First-principles data

- monoclinic (P21/c) Hf0.5Zr0.5O2 with Al on 6.25% and Ce on 3.12% of cation sites and compensating vacancies on 1.56% of O sites, stress-free, Zr15Hf14Al2CeO63 SQS supercell, one configuration: r²SCAN+rVV10 effective coordination number of Ce 6.6, mean bond length of Ce 2.250 Å, effective coordination number of O 3.3, mean bond length of O 2.118 Å
- aluminum-containing Σ = 3 (112)[1-10] symmetrical tilt boundary in face-centred cubic Ir, substitutional at Ir site, 2.76 solute atoms/nm²: PBEsol+SOC + Landauer transport (remark: the same calculation in r2SCAN missed its lab check on pure metals' clean boundaries; may not be converged) specific resistance added to the clean boundary's 0.125 fΩ m², specific resistance 0.727 fΩ m², mean electron reflection probability 58.0 %, Landauer conductance per area 0.7983 ×10¹⁵ S/m²
- EI fragmentation W(CO)3(PH3) + e⁻ → [PH3]⁺ + W(CO)3 + 2e⁻ (gas phase): ωB97M-V//ωB97X-D3(BJ) (remark: not checked against measurements) thermochemical threshold energy at 0 K 11.36 eV
- amorphous HfF4, reaction Hf* + 4 F* + Hacac(g) → Hf vacancy + HfF3(acac)(g) + HF(g) at a top Hf atom (originally bonded to 6 F), 1.39 nm² slab cell: RPBE//r²SCAN+rVV10 (remark: r2SCAN+rVV10 missed its lab check on which materials etch; one site of one small amorphous model) overall reaction energy per atom removed 0.76 eV